Calculated properties

When HfMg2N4Zr (space group P2/m) (under biaxial strain of +1.2% in the (010) plane) is calculated with r²SCAN, the strain energy E_s is 4.349 meV atom⁻¹ and the average in-plane stress (tensile positive) is 5.269 GPa.
We ran vdW-DF-cx on Cs2ZrCl6 (space group P-3m1) (+0.5% uniaxial strain along [1-100]) and found that its strain energy E_s is 0.013 meV atom⁻¹ and its σ (uniaxial, tension positive) is 0.140 GPa.
When spinel CdIn2O4 (space group Fd-3m) (-1% biaxial strain in the (110) plane) is calculated with r²SCAN, the strain energy E_s is 1.924 meV atom⁻¹ and the average in-plane stress (tensile positive) is -2.212 GPa.
We ran SevenNet-0 (machine-learned potential) on BaSbO3 (space group R-3) (-1.5% biaxial strain in the (11-20) plane) and found that its strain energy E_s is 4.176 meV atom⁻¹ and its average in-plane stress (tensile positive) is -2.858 GPa.
We ran TM on Li3NbS3Te (space group R3m) ((0001) in-plane biaxial strain of +2%, no out-of-plane cell relaxation) and found that its strain energy E_s is 0.587 meV atom⁻¹ and its average in-plane stress (tensile positive) is 0.522 GPa.
We ran SOGGA on 27R-SiC (space group R3m) (-1.5% uniaxial strain along [1-100]) and found that its strain energy E_s is 3.424 meV atom⁻¹ and its σ (uniaxial, tension positive) is -7.045 GPa.
We ran PBEsol on ilmenite-type calcium tin oxide (under biaxial strain of -1% in the (0001) plane) and found that its strain energy E_s is 2.467 meV atom⁻¹ and its average in-plane stress (tensile positive) is -2.987 GPa.
When Ga2Al3As5 (space group Cm) (-2.4% uniaxial strain along [100]) is calculated with GFN1-xTB (tight binding), the strain energy E_s is 3.800 meV atom⁻¹ and the σ (uniaxial, tension positive) is -2.238 GPa.
When scandium monotelluride (space group P63/mmc) (under biaxial strain of -0.8% in the (0001) plane) is calculated with PET-OMat-S (machine-learned potential), the strain energy E_s is 0.740 meV atom⁻¹ and the average in-plane stress (tensile positive) is -0.573 GPa.
When O9SnSr3Ti2 (space group P-3m1) (under uniaxial strain of -3.6% in the [11-20] direction, other dimensions fixed) is calculated with SevenNet-l3i5 (machine-learned potential), the strain energy E_s is 15.49 meV atom⁻¹ and the σ (uniaxial, tension positive) is -11.17 GPa.
When GeNiTi (space group Pnma) (under biaxial strain of -0.75% in the (001) plane) is calculated with HISS, the strain energy E_s is 1.590 meV atom⁻¹ and the average in-plane stress (tensile positive) is -2.596 GPa.
We ran PBEsol on LaPdGe2Si (space group I4mm) (+2% biaxial strain in the (100) plane) (remark: doubtful) and found that its strain energy E_s is 5.689 meV atom⁻¹.
We ran PET-MAD-S 1.6+D3(BJ) (machine-learned potential) on cubic cadmium(II) telluride (shear strain of +3.38% between the [001] and [110] directions) and found that its strain energy E_s is 1.831 meV atom⁻¹ and its shear stress τ is 0.558 GPa.
We ran PBEsol on NaLiCdO2 (space group C2/m) (+2.25% biaxial strain in the (001) plane, other dimensions held) (remark: doubtful: two programs disagree under PBEsol) and found that its strain energy E_s is 6.648 meV atom⁻¹.
We ran optB88-vdW on CsZnTlF4 (space group I4mm) (+3% uniaxial strain along [001], other dimensions held) and found that its strain energy E_s is 2.402 meV atom⁻¹ and its σ (uniaxial, tension positive) is 1.352 GPa.
We ran r2SCAN+SOC on InGa5P5Sb (space group P3m1) (-1.2% biaxial strain in the (0001) plane) and found that its strain energy E_s is 3.559 meV atom⁻¹ and its average in-plane stress (tensile positive) is -2.155 GPa.
When InLuSe2 (space group R3m) (under biaxial strain of -1% in the (0001) plane) is calculated with PBEsol, the strain energy E_s is 1.309 meV atom⁻¹ and the average in-plane stress (tensile positive) is -0.809 GPa.
We ran PET-MAD-S 1.6 (machine-learned potential) on P5Ta3 (space group Cmcm) (under biaxial strain of +3% in the (010) plane) and found that its strain energy E_s is 18.48 meV atom⁻¹ and its average in-plane stress (tensile positive) is 5.346 GPa.
When Co2NiP6Si3 (space group C2) (under biaxial strain of +1.2% in the (010) plane) is calculated with HSE06, the strain energy E_s is 2.225 meV atom⁻¹ and the average in-plane stress (tensile positive) is 1.867 GPa.
We ran HSE06 on Al2AsGa2Sb3 (space group P3m1) (under biaxial strain of -2% in the (11-20) plane) and found that its strain energy E_s is 8.742 meV atom⁻¹ and its average in-plane stress (tensile positive) is -2.556 GPa.
When Cd3SSe4Zn2 (space group Imm2) (under biaxial strain of -0.75% in the (001) plane) is calculated with Stillinger-Weber (force field), the strain energy E_s is 0.901 meV atom⁻¹ and the average in-plane stress (tensile positive) is -0.777 GPa.
When BiBrCaS2 (space group C2/m) (under biaxial strain of +1% in the (010) plane) is calculated with WC, the strain energy E_s is 1.104 meV atom⁻¹ and the average in-plane stress (tensile positive) is 0.648 GPa.
We ran r²SCAN on Sc3AlN4 (space group I4/mmm) (+1% biaxial strain in the (001) plane) and found that its strain energy E_s is 2.601 meV atom⁻¹ and its average in-plane stress (tensile positive) is 4.090 GPa.
We ran r²SCAN on Ga3NP2 (space group Imm2) (under biaxial strain of -0.8% in the (001) plane) and found that its strain energy E_s is 1.212 meV atom⁻¹ and its average in-plane stress (tensile positive) is -1.433 GPa.